PET-OMat-S (machine-learned potential) predicts that Zr4TiN5 [R-3m, rhombohedral] (+1% biaxial strain in the (0001) plane) has a V/N of 11.8 Å3/atom.
DFT (PBEsol) predicts that YAl2N3 [Immm] has a ρ_calc of 4.858 g/cm^3, a mean nearest-neighbour (NN) spacing of 2.067 Å, a lattice parameter a of 3.025 Å, a unit-cell parameter b of 4.570 Å, a lattice parameter c of 9.145 Å and an average nearest-neighbor distance at the 6-coordinate Al site of 2.148 Å.